Relaxed structures from a DFT study of Ru at the Σ13 (320)[001] symmetric tilt grain boundary in fcc Cu

They can include metastable forms and reference structures, such as a clean host or a free molecule. Learned potentials proposed many of the starting structures, and made any amorphous part.

A periodic cell (Cu149Ru), relaxed in r2SCAN with the first 24 atoms held:
150
Lattice="5.3635 6.4461 0 -5.3635 6.4461 0 0 0 25.2424" pbc="T T T"
Cu -1.787 2.502 0
Cu 1.788 2.502 0
Cu -3.575 6.273 0
Cu 0 6.273 0
Cu 3.576 6.273 0
Cu 0 8.948 0
Cu -1.787 4.928 1.133
Cu 1.788 4.928 1.133
Cu 0 11.374 1.133
Cu 0 1.008 1.271
Cu -1.787 7.453 1.271
Cu 1.788 7.454 1.271
Cu 0 3.432 1.736
Cu -1.787 9.878 1.736
Cu 1.788 9.878 1.736
Cu 0 3.432 23.506
Cu -1.787 9.878 23.506
Cu 1.788 9.878 23.506
Cu 0 1.008 23.971
Cu -1.787 7.453 23.971
Cu 1.788 7.454 23.971
Cu -1.787 4.928 24.109
Cu 1.788 4.928 24.109
Cu 0 11.374 24.109
Cu -3.576 5.955 2.449
Cu -0.001 5.957 2.447
Cu 3.576 5.957 2.448
Cu -3.576 8.456 2.713
Cu -0.001 8.455 2.716
Cu 3.577 8.455 2.716
Cu -1.787 4.435 3.438
Cu 1.788 4.437 3.437
Cu -0.002 10.881 3.438
Cu 0.003 0.518 3.812
Cu -1.791 6.964 3.812
Cu 1.787 6.965 3.811
Cu 0.003 2.969 4.28
Cu -1.791 9.415 4.279
Cu 1.787 9.419 4.273
Cu -3.575 5.45 4.884
Cu -0.001 5.456 4.879
Cu 3.577 5.456 4.879
Cu -3.576 7.949 5.259
Cu 3.578 7.949 5.254
Cu -0.004 7.95 5.254
Cu -1.782 3.963 5.854
Cu 1.788 3.969 5.851
Cu -0.006 10.409 5.854
Cu 0.002 0.004 6.307
Cu -1.79 6.45 6.307
Cu 1.787 6.458 6.305
Cu 1.787 8.944 6.736
Cu 0.006 2.495 6.757
Cu -1.795 8.941 6.756
Cu -3.575 4.952 7.361
Cu 0.003 4.961 7.354
Cu 3.573 4.962 7.353
Cu -3.576 7.446 7.737
Cu -0.014 7.454 7.73
Cu 3.588 7.454 7.73
Cu -1.778 3.491 8.32
Cu 1.788 3.496 8.323
Cu -0.011 9.939 8.32
Cu -1.788 5.938 8.812
Cu 1.788 5.964 8.797
Cu 0.001 12.384 8.811
Cu 1.787 8.471 9.13
Cu 0.018 2.024 9.182
Cu -1.806 8.47 9.181
Cu -3.575 4.416 9.914
Cu 0.031 4.475 9.878
Cu 3.545 4.474 9.878
Cu -3.576 6.924 10.176
Cu -0.003 6.963 10.182
Cu 3.58 6.963 10.18
Cu -1.712 3.047 10.829
Cu -0.075 9.491 10.828
Cu 1.788 3.012 10.874
Cu -1.785 5.432 11.352
Cu 1.789 5.439 11.35
Cu -0.003 11.877 11.351
Cu 0.008 1.507 11.501
Cu -1.796 7.953 11.501
Ru 1.789 8.054 11.555
Cu -0.002 3.905 12.623
Cu -3.576 6.606 12.63
Cu -0.012 6.566 12.647
Cu 3.589 6.568 12.645
Cu -1.787 10.351 12.624
Cu 1.787 10.406 12.619
Cu -0.008 1.475 13.769
Cu -1.78 7.92 13.769
Cu -1.805 5.394 13.906
Cu 1.788 5.364 13.895
Cu 1.788 7.849 13.87
Cu 0.016 11.84 13.905
Cu -1.808 2.96 14.348
Cu 0.022 9.405 14.349
Cu 1.788 2.957 14.356
Cu -3.576 6.894 15.082
Cu -0.024 6.879 15.104
Cu 3.6 6.878 15.103
Cu -0.011 4.38 15.331
Cu 3.586 4.38 15.332
Cu -3.576 4.388 15.363
Cu 0.004 1.969 16.074
Cu -1.791 8.416 16.074
Cu 1.788 8.415 16.126
Cu 1.788 5.886 16.434
Cu -1.798 5.883 16.453
Cu 0.011 12.329 16.454
Cu -1.782 3.437 16.915
Cu 1.788 3.445 16.908
Cu -0.007 9.882 16.916
Cu -3.576 7.406 17.518
Cu -0.008 7.403 17.525
Cu 3.583 7.402 17.525
Cu -3.576 4.906 17.896
Cu 0 4.912 17.884
Cu 3.575 4.912 17.884
Cu 0.005 2.457 18.49
Cu -1.793 8.903 18.49
Cu 1.789 8.904 18.512
Cu -1.792 6.415 18.944
Cu 1.788 6.415 18.938
Cu 0.004 12.861 18.944
Cu -1.784 3.931 19.391
Cu 1.787 3.932 19.387
Cu -0.003 10.377 19.391
Cu -3.575 7.922 19.993
Cu -0.002 7.922 19.991
Cu 3.579 7.923 19.991
Cu -3.576 5.425 20.367
Cu 0 5.428 20.361
Cu 3.575 5.428 20.361
Cu 0.002 2.949 20.965
Cu -1.789 9.395 20.964
Cu 1.788 9.395 20.974
Cu 0 0.5 21.434
Cu -1.787 6.946 21.433
Cu 1.788 6.947 21.43
Cu -1.786 4.42 21.806
Cu 1.788 4.422 21.805
Cu -0.001 10.866 21.806
Cu -3.575 8.446 22.531
Cu 0 8.446 22.53
Cu 3.577 8.446 22.53
Cu -3.576 5.948 22.794
Cu 0.001 5.949 22.793
Cu 3.575 5.948 22.792

A slab (Cu149Ru), relaxed in r2SCAN with the first 24 atoms held:
150
Lattice="5.3635 6.4461 0 -5.3635 6.4461 0 0 0 37.28" pbc="T T F"
Cu 0.001 3.443 16.398
Cu -1.787 9.889 16.398
Cu 1.788 9.889 16.398
Cu 0.001 1.024 16.873
Cu -1.787 7.47 16.873
Cu 1.788 7.47 16.873
Cu -1.787 4.942 17.011
Cu 1.788 4.942 17.011
Cu 0.001 11.388 17.011
Cu -1.787 2.52 18.138
Cu 1.788 2.519 18.138
Cu -3.575 6.287 18.144
Cu 0.001 6.287 18.144
Cu 3.576 6.287 18.144
Cu 0.001 8.966 18.138
Cu -1.787 4.937 19.281
Cu 1.788 4.937 19.281
Cu 0.001 11.383 19.281
Cu 0.001 1.023 19.424
Cu -1.787 7.469 19.424
Cu 1.788 7.469 19.424
Cu 0.001 3.444 19.907
Cu -1.787 9.89 19.907
Cu 1.788 9.89 19.907
Cu 0.002 1.496 6.509
Cu -1.786 7.943 6.512
Cu 1.79 7.943 6.511
Cu -1.785 5.475 6.941
Cu 1.79 5.475 6.941
Cu 0.002 11.921 6.941
Cu -1.785 2.986 7.36
Cu 1.789 2.986 7.36
Cu 0.002 9.432 7.361
Cu -3.574 6.944 7.829
Cu 0.002 6.945 7.832
Cu 3.578 6.944 7.829
Cu -3.573 4.456 8.283
Cu 0.002 4.456 8.284
Cu 3.578 4.456 8.283
Cu 0.002 2.006 8.866
Cu -1.786 8.452 8.867
Cu 1.79 8.452 8.867
Cu -1.786 5.962 9.348
Cu 1.79 5.961 9.348
Cu 0.002 12.407 9.348
Cu -1.786 3.485 9.825
Cu 1.789 3.485 9.825
Cu 0.002 9.931 9.825
Cu -3.575 7.449 10.347
Cu 0.001 7.45 10.349
Cu 3.577 7.449 10.347
Cu -3.574 4.963 10.798
Cu 0.001 4.964 10.799
Cu 3.577 4.963 10.799
Cu 0.001 2.487 11.333
Cu -1.787 8.933 11.334
Cu 1.789 8.933 11.334
Cu 0.001 0.012 11.825
Cu -1.787 6.459 11.824
Cu 1.789 6.459 11.824
Cu -1.787 3.963 12.284
Cu 1.789 3.963 12.284
Cu 0.001 10.409 12.286
Cu -3.575 7.95 12.85
Cu 3.578 7.95 12.85
Cu 0.001 7.951 12.852
Cu -3.574 5.46 13.26
Cu 0.001 5.461 13.26
Cu 3.577 5.461 13.26
Cu 0.001 2.971 13.833
Cu -1.787 9.417 13.834
Cu 1.79 9.417 13.834
Cu 0.001 0.526 14.321
Cu -1.787 6.973 14.32
Cu 1.789 6.972 14.32
Cu -1.786 4.44 14.703
Cu 1.789 4.44 14.703
Cu 0.001 10.886 14.703
Cu -3.575 8.463 15.411
Cu 0.001 8.464 15.413
Cu 3.577 8.463 15.411
Cu -3.574 5.967 15.692
Cu 0.001 5.968 15.692
Cu 3.576 5.968 15.692
Cu -3.575 5.969 20.596
Cu 0.001 5.966 20.599
Cu 3.577 5.968 20.596
Cu -3.576 8.463 20.881
Cu 0 8.466 20.883
Cu 3.577 8.463 20.882
Cu -1.789 4.441 21.593
Cu 1.791 4.441 21.593
Cu 0.001 10.887 21.595
Cu 0.001 0.528 21.973
Cu -1.785 6.974 21.971
Cu 1.787 6.973 21.971
Cu 0.001 2.975 22.459
Cu -1.788 9.419 22.463
Cu 1.791 9.418 22.462
Cu -3.574 5.463 23.026
Cu 0.001 5.463 23.032
Cu 3.577 5.463 23.026
Cu -3.574 7.953 23.441
Cu 0.001 7.951 23.445
Cu 3.577 7.953 23.441
Cu -1.785 3.967 24.018
Cu 1.788 3.967 24.018
Cu 0.001 10.408 24.016
Cu 0.001 0.015 24.467
Cu -1.792 6.459 24.466
Cu 1.794 6.459 24.466
Cu 0.001 2.489 24.956
Cu -1.788 8.934 24.96
Cu 1.791 8.933 24.96
Cu -3.58 4.959 25.487
Cu 0.001 4.971 25.492
Cu 3.583 4.959 25.487
Cu 0.002 7.45 25.941
Cu -3.577 7.452 25.941
Cu 3.58 7.452 25.941
Cu -1.781 3.476 26.482
Cu 1.784 3.476 26.482
Cu 0.001 9.914 26.487
Cu -1.803 5.953 26.954
Cu 1.807 5.954 26.954
Cu 0.002 12.403 26.952
Cu 0.002 1.993 27.439
Cu -1.802 8.453 27.441
Cu 1.806 8.455 27.441
Cu 0.003 4.45 27.954
Cu -3.578 4.471 27.955
Cu 3.582 4.47 27.955
Cu -3.576 6.97 28.419
Cu 3.58 6.97 28.419
Ru 0.002 6.964 28.483
Cu -1.787 2.974 29.005
Cu 1.792 2.973 29.007
Cu 0.002 9.436 29.013
Cu -1.807 5.447 29.502
Cu 1.811 5.447 29.502
Cu 0.002 11.912 29.453
Cu 0.002 1.523 29.92
Cu -1.818 7.964 29.954
Cu 1.822 7.964 29.953
Cu 0.002 3.98 30.354
Cu -1.78 10.438 30.367
Cu 1.785 10.438 30.367
Cu -3.609 6.472 30.783
Cu 3.613 6.471 30.783
Cu 0.003 6.456 30.863

A slab (Cu149Ru), relaxed in r2SCAN with the first 24 atoms held:
150
Lattice="5.3635 6.4461 0 -5.3635 6.4461 0 0 0 37.28" pbc="T T F"
Cu 0.001 3.443 16.398
Cu -1.787 9.889 16.398
Cu 1.788 9.889 16.398
Cu 0.001 1.024 16.873
Cu -1.787 7.47 16.873
Cu 1.788 7.47 16.873
Cu -1.787 4.942 17.011
Cu 1.788 4.942 17.011
Cu 0.001 11.388 17.011
Cu -1.787 2.52 18.138
Cu 1.788 2.519 18.138
Cu -3.575 6.287 18.144
Cu 0.001 6.287 18.144
Cu 3.576 6.287 18.144
Cu 0.001 8.966 18.138
Cu -1.787 4.937 19.281
Cu 1.788 4.937 19.281
Cu 0.001 11.383 19.281
Cu 0.001 1.023 19.424
Cu -1.787 7.469 19.424
Cu 1.788 7.469 19.424
Cu 0.001 3.444 19.907
Cu -1.787 9.89 19.907
Cu 1.788 9.89 19.907
Cu 0.002 1.497 6.511
Cu -1.785 7.944 6.511
Cu 1.79 7.944 6.511
Cu -1.786 5.475 6.94
Cu 1.79 5.475 6.94
Cu 0.002 11.921 6.94
Cu -1.786 2.987 7.36
Cu 1.79 2.987 7.36
Cu 0.002 9.433 7.36
Cu -3.574 6.945 7.83
Cu 0.002 6.945 7.83
Cu 3.578 6.945 7.83
Cu -3.574 4.456 8.281
Cu 0.002 4.457 8.282
Cu 3.578 4.457 8.282
Cu 0.002 2.006 8.867
Cu -1.786 8.453 8.867
Cu 1.79 8.452 8.867
Cu -1.786 5.962 9.347
Cu 1.79 5.962 9.348
Cu 0.002 12.408 9.347
Cu -1.786 3.486 9.825
Cu 1.789 3.486 9.825
Cu 0.002 9.932 9.825
Cu -3.574 7.45 10.347
Cu 0.001 7.45 10.348
Cu 3.577 7.45 10.348
Cu -3.574 4.963 10.797
Cu 0.001 4.963 10.798
Cu 3.577 4.963 10.798
Cu 0.001 2.487 11.334
Cu -1.787 8.934 11.333
Cu 1.789 8.934 11.334
Cu 0.001 0.013 11.824
Cu -1.787 6.459 11.824
Cu 1.789 6.46 11.824
Cu -1.787 3.964 12.285
Cu 1.789 3.964 12.284
Cu 0.001 10.41 12.285
Cu -3.574 7.951 12.851
Cu 0.001 7.951 12.851
Cu 3.577 7.951 12.851
Cu -3.574 5.461 13.258
Cu 0.001 5.462 13.259
Cu 3.577 5.462 13.259
Cu 0.002 2.972 13.834
Cu -1.787 9.418 13.834
Cu 1.789 9.418 13.834
Cu 0.001 0.527 14.32
Cu -1.787 6.973 14.319
Cu 1.789 6.973 14.32
Cu -1.786 4.44 14.704
Cu 1.789 4.441 14.703
Cu 0.001 10.887 14.704
Cu -3.575 8.463 15.412
Cu 0.001 8.464 15.411
Cu 3.576 8.464 15.412
Cu -3.575 5.967 15.69
Cu 0.001 5.968 15.691
Cu 3.577 5.968 15.692
Cu -3.575 5.973 20.594
Cu 0.002 5.968 20.595
Cu 3.575 5.968 20.595
Cu -3.575 8.463 20.886
Cu 0 8.464 20.883
Cu 3.577 8.464 20.883
Cu -1.788 4.443 21.591
Cu 1.789 4.444 21.594
Cu 0.002 10.89 21.591
Cu -0.003 0.529 21.972
Cu -1.784 6.974 21.972
Cu 1.789 6.977 21.973
Cu 0.002 2.975 22.459
Cu -1.787 9.421 22.459
Cu 1.788 9.422 22.464
Cu -3.575 5.465 23.027
Cu 0.003 5.466 23.027
Cu 3.575 5.466 23.027
Cu -3.574 7.951 23.444
Cu 0.002 7.956 23.447
Cu 3.576 7.956 23.447
Cu -1.781 3.967 24.01
Cu 1.789 3.968 24.017
Cu -0.004 10.413 24.01
Cu 0 0.019 24.467
Cu -1.786 6.465 24.467
Cu 1.789 6.465 24.471
Cu 0.007 2.487 24.96
Cu -1.792 8.932 24.96
Cu 1.788 8.942 24.958
Cu -3.574 4.972 25.481
Cu 0.003 4.968 25.486
Cu 3.574 4.968 25.485
Cu 0.004 7.457 25.944
Cu 3.574 7.457 25.944
Cu -3.574 7.453 25.952
Cu -1.771 3.475 26.472
Cu 1.789 3.479 26.487
Cu -0.013 9.921 26.472
Cu -1.77 5.981 26.953
Cu 1.789 5.958 26.957
Cu -0.015 12.426 26.953
Cu 1.789 8.43 27.439
Cu 0.004 2.013 27.451
Cu -1.789 8.46 27.451
Ru -3.574 4.474 27.998
Cu -0.001 4.484 27.956
Cu 3.58 4.485 27.956
Cu -3.574 7.006 28.427
Cu -0.001 6.983 28.424
Cu 3.579 6.983 28.424
Cu -1.759 2.979 29.026
Cu 1.79 3.001 29.002
Cu -0.025 9.426 29.024
Cu -1.762 5.483 29.504
Cu 1.789 5.488 29.465
Cu -0.023 11.929 29.504
Cu 0.013 1.52 29.936
Cu -1.797 7.966 29.936
Cu 1.789 7.975 29.906
Cu 0.027 4.01 30.368
Cu 1.789 10.437 30.422
Cu -1.811 10.456 30.367
Cu -3.574 6.49 30.787
Cu 0.019 6.501 30.792
Cu 3.56 6.501 30.791

A slab (Cu149Ru), relaxed in r2SCAN with the first 24 atoms held:
150
Lattice="5.3635 6.4461 0 -5.3635 6.4461 0 0 0 37.28" pbc="T T F"
Cu 0.001 3.443 16.398
Cu -1.787 9.889 16.398
Cu 1.788 9.889 16.398
Cu 0.001 1.024 16.873
Cu -1.787 7.47 16.873
Cu 1.788 7.47 16.873
Cu -1.787 4.942 17.011
Cu 1.788 4.942 17.011
Cu 0.001 11.388 17.011
Cu -1.787 2.52 18.138
Cu 1.788 2.519 18.138
Cu -3.575 6.287 18.144
Cu 0.001 6.287 18.144
Cu 3.576 6.287 18.144
Cu 0.001 8.966 18.138
Cu -1.787 4.937 19.281
Cu 1.788 4.937 19.281
Cu 0.001 11.383 19.281
Cu 0.001 1.023 19.424
Cu -1.787 7.469 19.424
Cu 1.788 7.469 19.424
Cu 0.001 3.444 19.907
Cu -1.787 9.89 19.907
Cu 1.788 9.89 19.907
Cu 0.002 1.497 6.509
Cu -1.786 7.943 6.51
Cu 1.791 7.943 6.51
Cu -1.786 5.475 6.939
Cu 1.79 5.475 6.939
Cu 0.002 11.921 6.94
Cu -1.786 2.986 7.359
Cu 1.79 2.986 7.36
Cu 0.002 9.432 7.36
Cu -3.574 6.944 7.829
Cu 0.002 6.944 7.828
Cu 3.578 6.944 7.829
Cu -3.573 4.456 8.282
Cu 0.002 4.456 8.282
Cu 3.578 4.456 8.282
Cu 0.002 2.006 8.866
Cu -1.786 8.452 8.866
Cu 1.79 8.452 8.866
Cu -1.786 5.961 9.347
Cu 1.79 5.961 9.347
Cu 0.002 12.408 9.347
Cu -1.786 3.485 9.825
Cu 1.789 3.485 9.825
Cu 0.002 9.931 9.824
Cu -3.574 7.449 10.346
Cu 0.001 7.449 10.347
Cu 3.577 7.449 10.346
Cu -3.574 4.963 10.798
Cu 0.001 4.963 10.798
Cu 3.577 4.963 10.798
Cu 0.001 2.487 11.334
Cu -1.786 8.933 11.333
Cu 1.789 8.933 11.333
Cu 0.001 0.013 11.824
Cu -1.787 6.459 11.824
Cu 1.789 6.459 11.824
Cu -1.787 3.963 12.284
Cu 1.789 3.963 12.284
Cu 0.001 10.409 12.284
Cu -3.574 7.951 12.85
Cu 3.577 7.951 12.85
Cu 0.001 7.95 12.85
Cu -3.575 5.461 13.26
Cu 0.001 5.461 13.26
Cu 3.577 5.461 13.26
Cu 0.001 2.972 13.834
Cu -1.786 9.418 13.833
Cu 1.789 9.418 13.834
Cu 0.001 0.527 14.319
Cu -1.787 6.973 14.319
Cu 1.789 6.972 14.32
Cu -1.787 4.441 14.703
Cu 1.789 4.441 14.703
Cu 0.001 10.886 14.703
Cu -3.575 8.464 15.41
Cu 0 8.463 15.412
Cu 3.576 8.464 15.41
Cu -3.575 5.968 15.692
Cu 0.001 5.968 15.692
Cu 3.577 5.968 15.692
Cu -3.575 5.968 20.596
Cu 0.001 5.97 20.597
Cu 3.576 5.968 20.596
Cu -3.575 8.463 20.883
Cu 0.001 8.464 20.885
Cu 3.577 8.463 20.883
Cu -1.784 4.441 21.593
Cu 1.787 4.442 21.593
Cu 0.001 10.89 21.593
Cu 0.001 0.526 21.975
Cu -1.789 6.974 21.972
Cu 1.79 6.974 21.972
Cu 0.001 2.973 22.46
Cu -1.786 9.42 22.46
Cu 1.788 9.42 22.461
Cu -3.572 5.462 23.028
Cu 0.001 5.465 23.029
Cu 3.574 5.462 23.028
Cu -3.575 7.954 23.443
Cu 0.001 7.954 23.445
Cu 3.578 7.954 23.443
Cu -1.786 3.967 24.015
Cu 1.788 3.967 24.015
Cu 0.001 10.412 24.021
Cu 0.001 0.013 24.467
Cu -1.788 6.464 24.468
Cu 1.79 6.464 24.469
Cu 0.001 2.491 24.96
Cu -1.792 8.935 24.96
Cu 1.793 8.935 24.961
Cu -3.576 4.967 25.487
Cu 0.001 4.97 25.488
Cu 3.578 4.967 25.488
Cu -3.583 7.452 25.946
Cu 0.002 7.46 25.94
Cu 3.585 7.453 25.946
Cu -1.786 3.483 26.482
Cu 1.789 3.483 26.483
Cu 0.001 9.92 26.49
Cu -1.787 5.966 26.949
Cu 1.79 5.966 26.95
Cu 0.001 12.405 26.96
Cu 0.002 2.005 27.444
Cu -1.806 8.443 27.442
Cu 1.81 8.444 27.442
Cu -3.562 4.49 27.954
Cu 0.002 4.472 27.95
Cu 3.566 4.488 27.955
Cu -3.585 6.973 28.423
Cu 0.002 6.951 28.4
Cu 3.587 6.972 28.424
Cu -1.778 2.991 29.002
Cu 1.781 2.991 29.004
Ru 0.003 9.413 29.038
Cu -1.789 5.478 29.471
Cu 1.792 5.477 29.473
Cu 0.003 11.916 29.497
Cu 0.001 1.524 29.917
Cu 1.833 7.95 29.945
Cu -1.828 7.951 29.943
Cu 0 4.026 30.362
Cu -1.817 10.45 30.401
Cu 1.822 10.451 30.401
Cu -3.584 6.474 30.796
Cu 0.001 6.518 30.764
Cu 3.589 6.471 30.797

A slab (Cu149Ru, net moment 2 μB), relaxed in r2SCAN with the first 24 atoms held:
150
Lattice="5.3635 6.4461 0 -5.3635 6.4461 0 0 0 37.28" pbc="T T F"
Cu 0.001 3.443 16.398
Cu -1.787 9.889 16.398
Cu 1.788 9.889 16.398
Cu 0.001 1.024 16.873
Cu -1.787 7.47 16.873
Cu 1.788 7.47 16.873
Cu -1.787 4.942 17.011
Cu 1.788 4.942 17.011
Cu 0.001 11.388 17.011
Cu -1.787 2.52 18.138
Cu 1.788 2.519 18.138
Cu -3.575 6.287 18.144
Cu 0.001 6.287 18.144
Cu 3.576 6.287 18.144
Cu 0.001 8.966 18.138
Cu -1.787 4.937 19.281
Cu 1.788 4.937 19.281
Cu 0.001 11.383 19.281
Cu 0.001 1.023 19.424
Cu -1.787 7.469 19.424
Cu 1.788 7.469 19.424
Cu 0.001 3.444 19.907
Cu -1.787 9.89 19.907
Cu 1.788 9.89 19.907
Cu 0.002 1.497 6.51
Cu -1.786 7.943 6.51
Cu 1.79 7.943 6.51
Cu -1.786 5.475 6.94
Cu 1.79 5.475 6.94
Cu 0.002 11.921 6.94
Cu -1.786 2.986 7.36
Cu 1.79 2.986 7.36
Cu 0.002 9.432 7.36
Cu -3.574 6.944 7.829
Cu 0.002 6.944 7.829
Cu 3.577 6.944 7.829
Cu -3.574 4.456 8.281
Cu 0.002 4.456 8.282
Cu 3.578 4.456 8.282
Cu 0.002 2.006 8.867
Cu -1.786 8.452 8.866
Cu 1.79 8.452 8.866
Cu -1.786 5.962 9.347
Cu 1.79 5.962 9.347
Cu 0.002 12.408 9.347
Cu -1.787 3.485 9.825
Cu 1.789 3.485 9.825
Cu 0.001 9.931 9.825
Cu -3.575 7.45 10.347
Cu 0.001 7.449 10.347
Cu 3.576 7.449 10.347
Cu -3.574 4.963 10.797
Cu 0.001 4.963 10.797
Cu 3.577 4.963 10.797
Cu 0.001 2.487 11.333
Cu -1.787 8.933 11.333
Cu 1.789 8.933 11.333
Cu 0.001 0.013 11.823
Cu -1.787 6.459 11.823
Cu 1.789 6.459 11.824
Cu -1.787 3.963 12.285
Cu 1.789 3.963 12.284
Cu 0.001 10.409 12.284
Cu 0.001 7.951 12.85
Cu 3.577 7.951 12.85
Cu -3.575 7.951 12.85
Cu -3.575 5.461 13.258
Cu 0.001 5.461 13.259
Cu 3.577 5.461 13.259
Cu 0.001 2.972 13.834
Cu -1.787 9.418 13.834
Cu 1.789 9.418 13.834
Cu 0.001 0.527 14.32
Cu -1.787 6.973 14.319
Cu 1.789 6.973 14.32
Cu -1.787 4.44 14.703
Cu 1.789 4.441 14.703
Cu 0.001 10.886 14.703
Cu -3.575 8.463 15.411
Cu 0 8.463 15.411
Cu 3.576 8.463 15.411
Cu -3.575 5.968 15.691
Cu 0 5.968 15.691
Cu 3.577 5.968 15.692
Cu -3.575 5.968 20.596
Cu 0.001 5.969 20.596
Cu 3.576 5.969 20.595
Cu -3.575 8.463 20.883
Cu 0.001 8.465 20.882
Cu 3.576 8.465 20.882
Cu -1.787 4.443 21.593
Cu 1.789 4.443 21.592
Cu 0.001 10.889 21.593
Cu 0.001 0.529 21.971
Cu -1.787 6.975 21.971
Cu 1.789 6.975 21.972
Cu 0.002 2.974 22.459
Cu -1.787 9.42 22.459
Cu 1.789 9.421 22.461
Cu -3.575 5.466 23.029
Cu 0.003 5.464 23.026
Cu 3.576 5.464 23.026
Cu -3.574 7.953 23.444
Cu 0.001 7.954 23.441
Cu 3.577 7.954 23.441
Cu -1.787 3.967 24.014
Cu 1.789 3.966 24.017
Cu 0.002 10.414 24.014
Cu -0.002 0.015 24.466
Cu -1.784 6.462 24.466
Cu 1.789 6.463 24.467
Cu 0 2.489 24.957
Cu -1.786 8.935 24.957
Cu 1.789 8.937 24.959
Cu -3.574 4.967 25.492
Cu 0.002 4.967 25.485
Cu 3.576 4.967 25.485
Cu -3.574 7.451 25.94
Cu 0.004 7.457 25.943
Cu 3.575 7.457 25.943
Cu -1.785 3.482 26.479
Cu 1.79 3.477 26.484
Cu 0 9.928 26.479
Cu -1.784 5.966 26.951
Cu 1.789 5.964 26.951
Cu -0.001 12.412 26.951
Cu 0.005 2.004 27.437
Cu -1.789 8.45 27.437
Cu 1.79 8.457 27.441
Cu 0.009 4.475 27.949
Cu 3.571 4.476 27.949
Cu -3.574 4.485 27.968
Cu -3.573 6.972 28.409
Cu 0.004 6.97 28.408
Cu 3.575 6.971 28.408
Cu -1.774 2.972 28.988
Cu 1.791 2.964 29.011
Cu -0.01 9.417 28.988
Cu 1.79 5.445 29.459
Cu -1.771 5.464 29.476
Cu -0.012 11.911 29.474
Cu -0.008 1.506 29.911
Cu 1.79 7.927 29.922
Cu -1.775 7.952 29.912
Cu 0 3.983 30.359
Cu -1.781 10.429 30.359
Ru 1.789 10.406 30.453
Cu -3.574 6.515 30.773
Cu 0.018 6.468 30.774
Cu 3.563 6.468 30.774
